Calculated properties

Calculations on a neutral Se antisite on the S site (SeS) (site 3 of 3) in In5GaSe3S3 [P1] (36-atom cell, from the pure elements) with rVV10 yield a defect formation energy of 0.22 eV.